monoclinic zirconium(IV) oxide, Si–Ti complex (Si_Zr–Ti_Zr), spin-1/2 center with charge +1 and roughly C1 symmetry by PBEsol on HSE06 geometries (remark: a lower, rearranged state exists) → spin population summed over all O atoms 1.01 electrons, spin population summed over all Si atoms 0.00 electrons, spin population summed over all Ti atoms 0.00 electrons, spin population summed over all Zr atoms -0.01 electrons